Compound	Case	Functional	Remark	Result
reaction Ru(CH3)Cp(CO)2* → RuCp(CO)2* + CH3* on Ru(0001) precovered with 10.1 O per nm²	surface cell area 1.59 nm²	RPBE//rev-vdW-DF2	any barrier to entering the layer is left out; the top lies below the separated reactants or products	energy of the transition state relative to the gas-phase reactant 1.44 eV
surface reaction MoI4_ads → MoI3_ads + I_ads on Mo(110) with 3.6 × 10¹⁴ cm⁻² of preadsorbed C2H5	surface cell area 1.12 nm²	RPBE//rev-vdW-DF2	the barrier may be too high, as the path starts above the reactants' lowest state; the saddle has no imaginary mode on a rigid slab; the layer rearranges into a higher form than its reference, and a lower one may exist	energy of the transition state relative to the gas-phase reactant -2.08 eV
reaction HCl* → Cl* + H* on Ni-terminated δ-Ni2Si(100) (axes b < a < c) precovered with 5.7 Cl per nm²	surface cell area 1.05 nm²	rev-vdW-DF2	this method missed its lab check on clean surfaces' barriers; any barrier to entering the layer is left out	energy of the transition state relative to the gas-phase reactant -0.40 eV
the reaction SiH3CH3* → CH3* + SiH3* on Si-terminated TaSi2(10-12) precovered with 17.7 Ta per nm²	1.53 nm² cell	RPBE//rev-vdW-DF2	the layer has a lower arrangement that the search missed; the barrier may be too high, as the path starts above the reactants' lowest state	energy of the transition state relative to the gas-phase reactant -1.41 eV
(CH3)2NNH2* → CH3N(CH2)NH2* + H* on Ir(111) precovered with 1.9 hfac nm⁻²	1.61 nm² cell, hfac: hexafluoroacetylacetonate	optB88-vdW//rev-vdW-DF2	the same calculation in rev-vdW-DF2 missed its lab check on clean surfaces' barriers; any barrier to entering the layer is left out	energy of the transition state relative to the gas-phase reactant -1.39 eV
Ni(CO)4* → Ni(CO)3* + CO* on the (110) face of NiAl, Al/Ni-terminated, with 10.7 H nm⁻² preadsorbed	surface cell area 0.94 nm²	rev-vdW-DF2	this method missed its lab check on clean surfaces' barriers; the saddle has no imaginary mode on a rigid slab; the layer rearranges into a higher form than its reference, and a lower one may exist; any barrier to entering the layer is left out	energy of the transition state relative to the gas-phase reactant -0.37 eV
reaction Ru(dmbd)(CO)3* → Ru(dmbd)(CO)2* + CO* on Al-terminated RuAl(100) precovered with 1.9 CH3CH(CH2)CH3 per nm²	1.61 nm² cell, dmbd: 2,3-dimethylbutadiene	RPBE//rev-vdW-DF2	the saddle has no imaginary mode on a rigid slab; any barrier to entering the layer is left out	energy of the transition state relative to the gas-phase reactant 1.16 eV
reaction Pt(CH3)2(CO)2* → Pt(CH3)(CO)2* + CH3* on Si-terminated PtSi(011) (axes b < a < c) precovered with 2.5 H per nm²	surface cell area 1.58 nm²	optB88-vdW//rev-vdW-DF2	the same calculation in rev-vdW-DF2 missed its lab check on clean surfaces' barriers	energy of the transition state relative to the gas-phase reactant -1.20 eV; energy of the transition state less that on the clean surface, both relative to the gas -0.11 eV
surface reaction SiH2I2* → SiH2I* + I* on silicon-terminated NbSi2(10-12) precovered with 7.8 CH3/nm²	surface cell area 1.53 nm²	RPBE//rev-vdW-DF2	the saddle has no imaginary mode on a rigid slab; the surface itself rearranges; the layer rearranges into a higher form than its reference, and a lower one may exist; may include a further rebuilding of the surface; any barrier to entering the layer is left out; an earlier saddle may be higher	energy of the transition state relative to the gas-phase reactant 2.32 eV
SiH2Cl2(ads) → SiH2Cl(ads) + Cl(ads) on WSi2(112) (tetragonal, Si termination, Br precoverage 6.4 nm⁻²)	surface cell area 1.24 nm²	optB88-vdW//rev-vdW-DF2	the same calculation in rev-vdW-DF2 missed its lab check on clean surfaces' barriers; the layer has a lower arrangement that the search missed; the surface itself rearranges	energy of the transition state relative to the gas-phase reactant 1.53 eV; energy of the transition state less that on the clean surface, both relative to the gas 1.50 eV
transfer of one hydrogen atom from CH3OH* to the surface, leaving CH3O*, on Rh(211) initially covered with 1.7 EtCp groups/nm²	surface cell area 1.78 nm²	rev-vdW-DF2	this method missed its lab check on clean surfaces' barriers; any barrier to entering the layer is left out	energy of the transition state relative to the gas-phase reactant -0.19 eV
reaction Ti(N(CH3)2)2Cl2* → Ti(N(CH3)2)Cl2* + N(CH3)2* on Si-terminated C54-TiSi2(111) precovered with 5.1 I per nm²	surface cell area 1.36 nm²	rev-vdW-DF2	this method missed its lab check on clean surfaces' barriers; the surface itself rearranges; any barrier to entering the layer is left out; only an estimate, as no saddle converged	energy of the transition state relative to the gas-phase reactant 0.24 eV
the reaction Co(acac)2* → Co(CH3C(O)CHC(CH2)O)(acac)* + H* on Co/Si-terminated CoSi(100) precovered with 3.8 I per nm²	1.56 nm² cell, acac: acetylacetonate	optB88-vdW//rev-vdW-DF2	the same calculation in rev-vdW-DF2 missed its lab check on clean surfaces' barriers; the barrier may be too high, as the path starts above the reactants' lowest state; the search may have missed a lower arrangement of the layer	energy of the transition state relative to the gas-phase reactant -0.87 eV; energy of the transition state less that on the clean surface, both relative to the gas 1.44 eV
Si3H8* → SiH3SiH2* + SiH3* on Si-terminated NiSi2(111) with 1.7 PF3 nm⁻² preadsorbed	surface cell area 1.15 nm²	optB88-vdW//rev-vdW-DF2	the same calculation in rev-vdW-DF2 missed its lab check on clean surfaces' barriers; any barrier to entering the layer is left out; only an estimate, as no saddle converged	energy of the transition state relative to the gas-phase reactant 0.17 eV
TiF4* dissociation into TiF3* and F* on Al-terminated Al3Ti(110) with 17.9 preadsorbed Ti atoms per nm²	surface cell area 1.4 nm²	r²SCAN+rVV10//rev-vdW-DF2	the same calculation in rev-vdW-DF2 missed its lab check on clean surfaces' barriers; the surface itself rearranges; may include the slab's own magnetism; the program warned about an electronic state	energy of the transition state relative to the gas-phase reactant -5.77 eV; energy of the transition state less that on the clean surface, both relative to the gas -4.26 eV
reaction ScCp2Cl* → Sc(cyclo[CCHCHCHCH])CpCl* + H* on Al/Sc-terminated Al3Sc(111) precovered with 10.3 H per nm²	surface cell area 2.03 nm²	r²SCAN+rVV10//rev-vdW-DF2	the same calculation in rev-vdW-DF2 missed its lab check on clean surfaces' barriers; any barrier to entering the layer is left out	energy of the transition state relative to the gas-phase reactant 0.13 eV